We ran r²SCAN on tetragonal SnZr5Sb2 (space group I4/mcm, no. 140) and found that its density of states at the Fermi level is 0.78 per eV per atom.
We ran r²SCAN on CsCl-type AgF and found that its density of states at the Fermi level is 0.018 per eV per atom.
When monoclinic IrMgCl6 (space group C2, no. 5) is calculated with r2SCAN+rVV10, the density of states at the Fermi level is 0.61 per eV per atom.
When Mg9In2Al (space group P4/mmm) is calculated with r²SCAN, the density of states at the Fermi level is 0.35 per eV per atom.
When monoclinic Ag3Pt2Mg4 (space group C2/m, no. 12) is calculated with r²SCAN, the density of states at the Fermi level is 0.31 per eV per atom.
We ran r²SCAN on tetragonal Mn5V4Hf (space group P4/mmm, no. 123) and found that its density of states at the Fermi level is 0.64 per eV per atom.
When hexagonal Sn2RuTh6 (space group P-62m, no. 189) is calculated with r²SCAN, the density of states at the Fermi level is 0.89 per eV per atom.
When tetragonal RhCrGaO6 (space group P4_2nm, no. 102) is calculated with r²SCAN, the density of states at the Fermi level is 0.28 per eV per atom.
When tetragonal ordered Ag3In0.5Al0.5 (space group P4/mmm, no. 123) is calculated with r²SCAN, the density of states at the Fermi level is 0.28 per eV per atom.
We ran r²SCAN on Hf4FeCoP2 (space group Pm) and found that its density of states at the Fermi level is 0.46 per eV per atom.
We ran r²SCAN on tetragonal Au2RhMg (space group P4/mmm, no. 123) and found that its density of states at the Fermi level is 0.52 per eV per atom.
We ran r²SCAN on trigonal InPd3Sc2 (space group P-3m1, no. 164) and found that its density of states at the Fermi level is 0.55 per eV per atom.
When Sr2Pd6GeBi (space group C2/m) is calculated with r²SCAN, the density of states at the Fermi level is 0.42 per eV per atom.
We ran r²SCAN on orthorhombic Rh3La4Si (space group Pmm2, no. 25) and found that its density of states at the Fermi level is 0.56 per eV per atom.
When SrRhSi2 (space group P21/m) is calculated with r²SCAN, the density of states at the Fermi level is 0.35 per eV per atom.
We ran r²SCAN on orthorhombic CuZr2GeSi3 (space group Cmcm, no. 63) and found that its density of states at the Fermi level is 0.27 per eV per atom.
When tetragonal Os4TaTi5 (space group P4/mmm, no. 123) is calculated with r²SCAN, the density of states at the Fermi level is 0.45 per eV per atom.
We ran r²SCAN on TlCu2Te2 (space group I4/mmm) and found that its density of states at the Fermi level is 0.33 per eV per atom.
We ran r²SCAN on monoclinic Y4GeAs2Se (space group P2/m, no. 10) and found that its density of states at the Fermi level is 0.12 per eV per atom.
We ran r²SCAN on hexagonal Fe8ZrYB2 (space group P6/mmm, no. 191) and found that its density of states at the Fermi level is 0.52 per eV per atom.
When tetragonal PtGe4 (space group P4/nbm, no. 125) is calculated with r²SCAN, the density of states at the Fermi level is 0.37 per eV per atom.
When ThZn3Ga (space group I4mm) is calculated with r²SCAN, the density of states at the Fermi level is 0.30 per eV per atom.
When tetragonal Au2AgPd (space group P4/mmm, no. 123) is calculated with r²SCAN, the density of states at the Fermi level is 0.36 per eV per atom.
We ran r²SCAN on tetragonal Zn4Au2Ca (space group P4_2/mnm, no. 136) and found that its density of states at the Fermi level is 0.30 per eV per atom.